Computed values

DFT (PBEsol) run on YGaTl in P6̄2m, No. 189 finished: DOS near E_F (about ±0.2 eV) = 0.641 states/eV per atom
DFT (r2SCAN) run on FeSbTe₄ in P2/m, No. 10 finished: DOS near E_F (about ±0.2 eV) = 0.483 states/eV per atom
PBE+D3(BJ) run on HfTaS₂Se₂ in Pm, No. 6, +3% equibiaxial strain in (100) finished: DOS near E_F (about ±0.2 eV) = 0.404 states/eV per atom, strain energy E_s = 19.02 meV/atom, average of the two in-plane principal stresses (tension taken as positive) = 4.603 GPa
DFT (r2SCAN) run on Mg₃Ag₄In in R3̄m, No. 166, +0.5% equibiaxial strain in (0001) finished: DOS near E_F (about ±0.2 eV) = 0.241 states/eV per atom, strain energy E_s = 0.495 meV/atom, average of the two in-plane principal stresses (tension taken as positive) = 0.854 GPa
DFT (LDA) run on Hf₂Zr₃N₅ in I4/mmm, No. 139 finished: DOS near E_F (about ±0.2 eV) = 0.320 states/eV per atom
DFT (PBEsol) run on SiC in R3m, No. 160 finished: DOS near E_F (about ±0.2 eV) = 0.175 states/eV per atom
DFT (PBEsol) run on Li₂Ca₄ZnCd in R3̄m, No. 166, -1.5% equibiaxial strain in (0001) finished: DOS near E_F (about ±0.2 eV) = 0.942 states/eV per atom, strain energy E_s = 1.996 meV/atom, average of the two in-plane principal stresses (tension taken as positive) = -0.849 GPa
optB88-vdW run on ZrMoSe₃Te in P3m1, No. 156 finished: DOS near E_F (about ±0.2 eV) = 0.411 states/eV per atom
DFT (PBEsol) run on Fe₄Co₃Mn in Cmmm, No. 65 finished: DOS near E_F (about ±0.2 eV) = 0.647 states/eV per atom, spin polarisation in the vicinity of the Fermi level = 5.64 %, largest local spin magnetic moment μ_spin = 2.636 μ_B
revPBE run on Sn₂CGe in P4̄m2, No. 115, pressurized to 4 GPa finished: DOS near E_F (about ±0.2 eV) = 0.151 states/eV per atom, avg. Fermi velocity v_F = 3.830 10⁵ m/s
DFT (PBEsol) run on Ni₄SiGe₃ in Pm, No. 6, -0.75% equibiaxial strain in (010) finished: DOS near E_F (about ±0.2 eV) = 0.281 states/eV per atom, strain energy E_s = 0.792 meV/atom, average of the two in-plane principal stresses (tension taken as positive) = -1.127 GPa
WC run on Hf₅Nb₃ in Pm, No. 6 finished: DOS near E_F (about ±0.2 eV) = 1.131 states/eV per atom
vdW-DF-C09 run on Ti4Mo2AlSn in R-3m finished: DOS near E_F (about ±0.2 eV) = 0.526 states/eV per atom
GFN1-xTB (tight binding) run on Si2CGe in Pmm2, +6.75% shear strain between [100] and [001] finished: DOS near E_F (about ±0.2 eV) = 0.100 states/eV per atom, strain energy E_s = 15.71 meV/atom, shear stress = 4.459 GPa
DFT (LDA) run on NbW₄C₅ in P6̄m2, No. 187 finished: DOS near E_F (about ±0.2 eV) = 0.262 states/eV per atom
DFT (PBEsol) run on HfTa2Nb2N5 in I4mm, +1.6% biaxial strain in the (001) plane (remark: doubtful) finished: DOS near E_F (about ±0.2 eV) = 0.392 states/eV per atom, strain energy E_s = 13.08 meV/atom
DFT (PBE) run on TiCoSi in P6̄2m, No. 189 finished: DOS near E_F (about ±0.2 eV) = 0.759 states/eV per atom
rev-vdW-DF2 run on ZrTiSi₂ in Pmn2₁, No. 31, +1% equibiaxial strain in (001) finished: DOS near E_F (about ±0.2 eV) = 0.289 states/eV per atom
DFT (PBE) run on IrPt₂PdSi₄ in Pm, No. 6, +3% axial strain in the [001] direction finished: DOS near E_F (about ±0.2 eV) = 0.259 states/eV per atom, strain energy E_s = 7.896 meV/atom, applied uniaxial stress (σ > 0 for tension) = 5.453 GPa
rev-vdW-DF2 run on K2PdAgF6 in Fm-3m finished: DOS near E_F (about ±0.2 eV) = 0.373 states/eV per atom
DFT (PBE) run on HfTaSe₂Te₂, sheet finished: DOS near E_F (about ±0.2 eV) = 0.454 states/eV per atom
DFT (r2SCAN) run on Co3PtGeSi3 in Pm, on the lattice of Co3NiGeSi3 finished: DOS near E_F (about ±0.2 eV) = 0.254 states/eV per atom
PBE+SOC run on Cu₃CoSb₂ in P4mm, No. 99 (remark: doubtful) finished: DOS near E_F (about ±0.2 eV) = 0.621 states/eV per atom
DFT (PBEsol) run on V₃Se₄ in C2/m, No. 12, under biaxial strain of +2% in the (001) plane, other dimensions fixed finished: DOS near E_F (about ±0.2 eV) = 0.491 states/eV per atom, spin polarisation in the vicinity of the Fermi level = 19.16 %, largest local spin magnetic moment μ_spin = 1.710 μ_B, strain energy E_s = 7.871 meV/atom, average of the two in-plane principal stresses (tension taken as positive) = 3.862 GPa
BLYP run on LiIrGa₂ in Fm3̄m, No. 225, under biaxial strain of +3% in the (001) plane, other dimensions fixed finished: DOS near E_F (about ±0.2 eV) = 0.451 states/eV per atom, avg. Fermi velocity v_F = 6.740 10⁵ m/s, strain energy E_s = 15.38 meV/atom, average of the two in-plane principal stresses (tension taken as positive) = 5.206 GPa
DFT (LDA) run on Pd₅CoSi₂Ge in Amm2, No. 38, -3% axial strain in the [100] direction finished: DOS near E_F (about ±0.2 eV) = 0.454 states/eV per atom
DFT (PBEsol) run on Li₂AgBi in F4̄3m, No. 216 finished: DOS near E_F (about ±0.2 eV) = 0.068 states/eV per atom
vdW-DF run on CoNi₂Cu₂ in R3m, No. 160 finished: DOS near E_F (about ±0.2 eV) = 0.942 states/eV per atom, spin polarisation in the vicinity of the Fermi level = -53.47 %, largest local spin magnetic moment μ_spin = 1.548 μ_B
DFT (LDA) run on Ni₆GaBi in Pmm2, No. 25, under biaxial strain of +4.5% in the (010) plane, other dimensions fixed (remark: doubtful) finished: DOS near E_F (about ±0.2 eV) = 1.007 states/eV per atom
DFT (PBE) run on In₂NAs in R3m, No. 160, under biaxial strain of +1.6% in the (0001) plane, other dimensions fixed finished: DOS near E_F (about ±0.2 eV) = 0.133 states/eV per atom, strain energy E_s = 4.709 meV/atom, average of the two in-plane principal stresses (tension taken as positive) = 2.181 GPa
r2SCAN+rVV10 run on Zr₄C₃N in Pm3̄m, No. 221, with the lattice vectors of Ti₄C₃N finished: DOS near E_F (about ±0.2 eV) = 0.164 states/eV per atom
DFT (PBEsol) run on Li₂Zn in P6/mmm, No. 191 finished: DOS near E_F (about ±0.2 eV) = 0.385 states/eV per atom, avg. Fermi velocity v_F = 8.282 10⁵ m/s, isotropic shear modulus μ (Hill approximation) = 19.72 GPa, polycrystalline Young's modulus (Hill) = 49.41 GPa, elastic constant C11 = 64.93 GPa, elastic constant C12 = 16.98 GPa